Computed values

r2SCAN+rVV10 run on t-phase HfO2 (P42/nmc) with 6.25% Sc (cation-site basis) and 1.56% compensating O vacancies (O-site basis), film constrained in plane to the (111) net of the polar phase, biaxially strained by 0%, own lowest-energy orientation, alloy modeled by one Hf30Sc2O63 SQS (remark: the tetragonal cell is distorted, and is tetragonal only on average) finished: crystallographic density = 10.070 g/cm³, effective frequency of the polar phonons = 251 1/cm
rev-vdW-DF2 run on solid Zr(C5Me5)(CH6B)3 (CH6B has SMILES [BH3-]C), crystal of discrete molecules, P43, 4 f.u. per primitive cell finished: dens. = 1.212 g/cm³, lattice constant a = 7.806 Å, lattice constant c = 28.151 Å
r2SCAN+rVV10 run on Sc-doped m-ZrO2 (P21/c), 6.25 cat% Sc, with 1.56% compensating O vacancies, film constrained in plane to the (111) net of the polar phase, biaxially strained by -1%, own lowest-energy orientation, alloy modeled by one Zr30Sc2O63 SQS (remark: the monoclinic phase is strongly distorted) finished: crystallographic density = 5.682 g/cm³, effective frequency of the polar phonons = 295 1/cm
r2SCAN+rVV10 run on monoclinic (P21/c) Hf0.75Zr0.25O2 with La on 6.25% of the cation sites and compensating vacancies on 1.56% of the O sites, stress-free, one quasi-random Hf23Zr7La2O63 cell finished: crystallographic density = 8.954 g/cm³, effective frequency of the polar phonons = 333 1/cm
rev-vdW-DF2 run on bulk solid HgCl2, molecular crystal, space group Pnma, Z = 4 finished: dens. = 5.520 g/cm³, shortest cell axis length = 4.296 angstrom, intermediate unit cell dimension = 6.001 angstrom, length of the longest crystallographic axis = 12.672 angstrom, lowest optical phonon frequency at q = 0 = 5 1/cm
DFT (PBEsol) run on ScAl (Pm-3m), randomly placed Sc atoms on Al sites, 6.1 per 100 lattice sites, or 12% of the Al sites finished: volumetric mass density = 3.17 g/cm³, relative volume difference from the pristine crystal with the same number of sites (uncertain by 0.5 percentage points or more) = 3.3 %
r2SCAN+rVV10 run on tetragonal (P42/nmc) ZrO2 with Y on 12.5% of the cation sites, Ge on 6.25% of the cation sites and compensating vacancies on 3.12% of the O sites, stress-free, one quasi-random Zr26Y4Ge2O62 cell finished: crystallographic density = 5.942 g/cm³, effective frequency of the polar phonons = 244 1/cm
r2SCAN+rVV10 run on polar o-ZrO2 with 6.25% of the cations replaced by Ti, (111) film, -2% epitaxial strain, one Zr30Ti2O64 SQS supercell finished: crystallographic density = 6.104 g/cm³, effective frequency of the polar phonons = 313 1/cm
rev-vdW-DF2 run on bulk solid W2Br8S2, molecular solid crystallizing in P21/c, primitive cell containing 2 formula units finished: dens. = 5.144 g/cm³, lattice constant along the unique axis = 5.960 angstrom
DFT (PBEsol) run on orthorhombic Cu3Al (Pmmn), random distribution of Al on the Cu sublattice, 6.2 defects per 100 lattice sites, i.e. 8% of the Cu sublattice finished: volumetric mass density = 7.08 g/cm³, relative volume difference from the pristine crystal with the same number of sites (uncertain by 0.5 percentage points or more) = 2.6 %
r2SCAN+rVV10 run on Lu-substituted polar orthorhombic ZrO2 with Lu on 6.25% of cation sites and 1.56% of the O sites vacant to compensate it, (111) film, +2% epitaxial strain, one Zr30Lu2O63 SQS supercell finished: crystallographic density = 6.093 g/cm³, effective frequency of the polar phonons = 272 1/cm
r2SCAN+rVV10 run on Gd-doped m-HfO2 (P21/c), 6.25 cat% Gd, with 1.56% compensating O vacancies, film constrained in plane to the (001) net of the polar phase, biaxially strained by -1%, own lowest-energy orientation, alloy modeled by one Hf30Gd2O63 SQS finished: crystallographic density = 10.142 g/cm³, effective frequency of the polar phonons = 351 1/cm
r2SCAN+rVV10 run on t-phase ZrO2 (P42/nmc) with 6.25% Gd (cation-site basis) and 1.56% compensating O vacancies (O-site basis), film constrained in plane to the (111) net of the polar phase, biaxially strained by +3%, own lowest-energy orientation, alloy modeled by one Zr30Gd2O63 SQS (remark: the tetragonal cell is distorted, and is tetragonal only on average) finished: crystallographic density = 6.020 g/cm³, effective frequency of the polar phonons = 214 1/cm
r2SCAN+rVV10 run on wurtzite AlN doped with 8.33% B on the cation sites, (0001) film, -2% epitaxial strain, one Al44B4N48 SQS supercell finished: crystallographic density = 3.405 g/cm³, effective polar phonon frequency for E ⊥ c = 713 1/cm, effective polar phonon frequency for E ∥ c = 639 1/cm
r2SCAN+rVV10 run on tetragonal P42/nmc phase of Hf0.5Zr0.5O2 with Si on 3.12% of the cation sublattice and charge-uncompensated vacancies on 1.56% of the O sublattice, fully relaxed Zr16Hf15SiO63 supercell, one special quasi-random structure finished: crystallographic density = 8.121 g/cm³, effective frequency of the polar phonons = 198 1/cm
DFT (PBEsol) run on tetragonal WSi2 (I4/mmm), randomly distributed Si vacancies, 5.8 defects per 100 lattice sites, i.e. 9% of the Si sublattice finished: volumetric mass density = 9.89 g/cm³, relative volume difference from the pristine crystal with the same number of sites (uncertain by 0.5 percentage points or more) = -1.5 %
r2SCAN+rVV10 run on (Mg, Sn)-codoped w-AlN with Mg on 16.7% and Sn on 16.7% of cation sites, fully relaxed Al32Mg8Sn8N48 supercell, one special quasi-random structure finished: crystallographic density = 4.053 g/cm³, effective polar phonon frequency for E ⊥ c = 599 1/cm, effective polar phonon frequency for E ∥ c = 549 1/cm
DFT (PBEsol) run on cubic CoSi2 (Fm-3m), randomly distributed Co vacancies, 12.1 defects per 100 lattice sites, i.e. 36% of the Co sublattice finished: volumetric mass density = 4.37 g/cm³, relative volume difference from the pristine crystal with the same number of sites (uncertain by 0.5 percentage points or more) = -5.0 %
r2SCAN+rVV10 run on polar orthorhombic (Pca21) ZrO2 with Ti on 18.8% of the cation sites, stress-free, one quasi-random Zr26Ti6O64 cell finished: crystallographic density = 5.760 g/cm³, effective frequency of the polar phonons = 265 1/cm
r2SCAN+rVV10 run on t-phase ZrO2 (P42/nmc) with 6.25% Al (cation-site basis) and 1.56% compensating O vacancies (O-site basis), film constrained in plane to the (111) net of the polar phase, biaxially strained by +2%, own lowest-energy orientation, alloy modeled by one Zr30Al2O63 SQS (remark: the tetragonal cell is distorted, and is tetragonal only on average) finished: crystallographic density = 5.808 g/cm³, effective frequency of the polar phonons = 224 1/cm
rev-vdW-DF2 run on solid Hf(C8H11)2Cl2 (C8H11 has SMILES Cc1c[c-](C)cc1C), hypothetical molecular crystal isostructural with its zirconium counterpart, space group C2/c, 2 formula units per primitive cell finished: dens. = 2.010 g/cm³, lattice constant along the unique axis = 6.632 angstrom
rev-vdW-DF2 run on solid Ga(C17H32N3)(Me)2 (C17H32N3 has SMILES CCN(CC)C(=NC1CCCCC1)[N-]C1CCCCC1), molecular crystal, space group C2/c, 2 formula units per primitive cell, hypothetical packing copied from the Al analogue finished: dens. = 1.227 g/cm³, lattice constant along the unique axis = 10.417 angstrom
rev-vdW-DF2 run on solid Ga2(OSiMe3)2H4, molecular crystal, space group C2/c, 2 formula units per primitive cell, hypothetical packing copied from the Al analogue finished: dens. = 1.524 g/cm³, lattice constant along the unique axis = 6.729 angstrom
r2SCAN+rVV10 run on Y-substituted polar orthorhombic Hf0.5Zr0.5O2 with Y on 6.25% of cation sites and 1.56% of the O sites vacant to compensate it, (001) film, -3% epitaxial strain, one Hf15Zr15Y2O63 SQS supercell finished: crystallographic density = 8.345 g/cm³, effective frequency of the polar phonons = 325 1/cm
r2SCAN+rVV10 run on Ca-doped m-ZrO2 (P21/c), 6.25 cat% Ca, with 3.12% compensating O vacancies, film constrained in plane to the (001) net of the polar phase, biaxially strained by -2%, own lowest-energy orientation, alloy modeled by one Zr30Ca2O62 SQS (remark: the monoclinic phase is strongly distorted) finished: crystallographic density = 5.747 g/cm³, effective frequency of the polar phonons = 351 1/cm
r2SCAN+rVV10 run on (Ca, Ti)-codoped w-AlN with Ca on 8.33% and Ti on 8.33% of cation sites, (0001) film, -1% epitaxial strain, one Al40Ca4Ti4N48 SQS supercell finished: crystallographic density = 3.352 g/cm³, effective polar phonon frequency for E ⊥ c = 637 1/cm, effective polar phonon frequency for E ∥ c = 558 1/cm
DFT (PBEsol) run on WC (P-6m2), randomly placed Si atoms on W sites, 11.8 per 100 lattice sites, or 24% of the W sites (remark: some light atoms bonded to each other) finished: volumetric mass density = 13.0 g/cm³, relative volume difference from the pristine crystal with the same number of sites (uncertain by 0.5 percentage points or more) = -1.2 %
r2SCAN+rVV10 run on t-phase Hf0.75Zr0.25O2 (P42/nmc) with 3.12% Ba (cation-site basis) and 1.56% compensating O vacancies (O-site basis), fully relaxed Hf23Zr8BaO63 supercell, one special quasi-random structure (remark: the tetragonal cell is distorted, and is tetragonal only on average) finished: crystallographic density = 9.281 g/cm³, effective frequency of the polar phonons = 231 1/cm
r2SCAN+rVV10 run on tetragonal ZrO2:Ce (P42/nmc, Ce at 6.25% of cations), film constrained in plane to the (001) net of the polar phase, biaxially strained by 0%, own lowest-energy orientation, alloy modeled by one Zr30Ce2O64 SQS finished: crystallographic density = 6.113 g/cm³, effective frequency of the polar phonons = 202 1/cm
r2SCAN+rVV10 run on polar orthorhombic (Pca21) Hf0.75Zr0.25O2 with Sc on 6.25% of the cation sites and compensating vacancies on 1.56% of the O sites, stress-free, one quasi-random Hf23Zr7Sc2O63 cell finished: crystallographic density = 9.101 g/cm³, effective frequency of the polar phonons = 310 1/cm
r2SCAN+rVV10 run on tetragonal-phase ZrO2 with space group P42/nmc, +1% biaxial strain relative to the polar phase's (011) plane, lowest-energy orientation for this phase finished: crystallographic density = 5.958 g/cm³, effective frequency of the polar phonons = 165 1/cm
r2SCAN+rVV10 run on wurtzite Zn0.67Mg0.33O doped with 8.33% Sr on the cation sites, fully relaxed Zn28Mg16Sr4O48 supercell, one special quasi-random structure finished: crystallographic density = 4.707 g/cm³, effective polar phonon frequency for E ⊥ c = 415 1/cm, effective polar phonon frequency for E ∥ c = 375 1/cm